Sc4SiTe3 (space group I4/mmm) by MACE-MPA-0 (machine-learned potential) (remark: without LO-TO splitting) -> highest zone-center phonon frequency 344 cm-1
Cd4ZnS3Se2 (space group Cm) by Stillinger-Weber (force field) (remark: without LO-TO splitting) -> highest zone-center phonon frequency 420 cm-1
Sc6WSb2 (space group P-62m) by MACE-MPA-0 (machine-learned potential) (remark: without LO-TO splitting) -> highest zone-center phonon frequency 215 cm-1
Zr3RhNi2Ga3 (space group P-62m) by MACE-MPA-0 (machine-learned potential) (remark: without LO-TO splitting) -> highest zone-center phonon frequency 219 cm-1
IrAlO4 (space group Cmmm) by DFT-PBEsol (remark: without LO-TO splitting) -> highest zone-center phonon frequency 818 cm-1
Pd7Cu5 (space group C2/m) by MEAM (force field) (remark: without LO-TO splitting) -> highest zone-center phonon frequency 215 cm-1
VCrFe (space group P4/nmm) by PET-OMat-S (machine-learned potential) (remark: without LO-TO splitting) -> highest zone-center phonon frequency 336 cm-1
Hf3Ni2Si4 (space group C2/m) by DFT-PBEsol (remark: without LO-TO splitting) -> highest zone-center phonon frequency 469 cm-1
MgLaIrSi2 (space group I-4m2) by DFT-PBEsol (remark: without LO-TO splitting) -> highest zone-center phonon frequency 390 cm-1
CoPt8 (space group I4/mmm) by DFT-PBEsol (remark: without LO-TO splitting) -> highest zone-center phonon frequency 186 cm-1
La4InGa2 (space group R-3m) by DFT-PBEsol (remark: without LO-TO splitting) -> highest zone-center phonon frequency 144 cm-1
AgBO2 (space group I-42d) by SevenNet-l3i5 (machine-learned potential) (remark: without LO-TO splitting) -> highest zone-center phonon frequency 956 cm-1
Tl2MnGeCl6 (space group R-3) by PET-OMat-S (machine-learned potential) (remark: not the ground state; without LO-TO splitting) -> highest zone-center phonon frequency 251 cm-1
LaY2In6 (space group P6/mmm) by PET-OMAD-S (machine-learned potential) (remark: without LO-TO splitting) -> highest zone-center phonon frequency 174 cm-1
RhPt3Pd3 (space group R-3) by SevenNet-0 (machine-learned potential) (remark: without LO-TO splitting) -> highest zone-center phonon frequency 172 cm-1
Hf2Zr2SnS10 (space group C2/m) by PET-OMat-S+D3(BJ) (machine-learned potential) (remark: without LO-TO splitting) -> highest zone-center phonon frequency 342 cm-1